Within r²SCAN+rVV10, the (101) surface of CuInSiSe4 (I-4) (remark: may be polar) is found to have a surface energy γ of 0.57 J m-2.

The (001) surface of Ba7ScW8O32 (I-4) was studied in r2SCAN (remark: may be polar), where its surface energy γ equals 0.41 J m-2.

Within r2SCAN, the (011) surface of Ni2CrSe4 (Imma) is found to have a surface energy γ of 0.50 J m-2.

Within r2SCAN, the (10-10) surface of Fe8Ga (No. 148) is found to have a surface energy γ of 2.33 J m-2.

The (100) surface of BiScO4 (No. 109) was studied in r²SCAN+rVV10, where its surface energy γ equals 1.21 J m-2.

The (10-12) surface of W9C4 (No. 155) was studied in r2SCAN, where its surface energy γ equals 3.19 J m-2.

The (001) surface of Ba3SrMo4O16 (No. 1) was studied in r2SCAN, where its surface energy γ equals 0.54 J m-2.

The (0001) surface of Ti3C2Sb (No. 194) was studied in PBEsol, where its surface energy γ equals 1.18 J m-2.

Within r²SCAN+D4, the (001) surface of LiYI4 (No. 10) is found to have a surface energy γ of 0.07 J m-2.

The (110) surface of calcium metagermanate (No. 15) was studied in r2SCAN, where its surface energy γ equals 0.84 J m-2.

Within r2SCAN, the (0001) surface of Ti2CuN (No. 194) is found to have a surface energy γ of 1.93 J m-2.

The (10-10) surface of Ta8Ru (No. 148) was studied in r²SCAN+rVV10, where its surface energy γ equals 2.97 J m-2.

Within r2SCAN, the (131) surface of Pr2Sn3Bi (Cmmm) is found to have a surface energy γ of 0.76 J m-2.

Within r2SCAN, the (101) surface of Cu19Sn16 (No. 1) is found to have a surface energy γ of 0.87 J m-2.

The (100) surface of Sc3AlB (No. 221) was studied in r2SCAN, where its surface energy γ equals 1.20 J m-2.

Within r²SCAN+rVV10, the (311) surface of LiMgPtSb (No. 216) (remark: perhaps lowered by a distortion) is found to have a surface energy γ of 0.69 J m-2.

The (100) surface of Na2SnSe3 (No. 9) was studied in r²SCAN+rVV10 (remark: may be polar), where its surface energy γ equals 0.38 J m-2.

Within r²SCAN+rVV10, the (021) surface of InGa2As3 (No. 9) is found to have a surface energy γ of 0.93 J m-2.

Within PBEsol, the (100) surface of HfNi4Pd (No. 216) (non-spin-polarized) is found to have a surface energy γ of 2.57 J m-2.

The (01-12) surface of Fe6AlGe (No. 166) was studied in r2SCAN, where its surface energy γ equals 2.12 J m-2.

The (021) surface of Cu16Al15AsSe16S16 (No. 5) was studied in r2SCAN, where its surface energy γ equals 0.51 J m-2.

Within r2SCAN, the (112) surface of Hf3Se (No. 63) is found to have a surface energy γ of 1.64 J m-2.

The (10-1) surface of ThHfNb2C4 (P2/m) was studied in r2SCAN, where its surface energy γ equals 1.24 J m-2.

The (11-20) surface of CaPd2Al3 (No. 191) was studied in r2SCAN, where its surface energy γ equals 1.29 J m-2.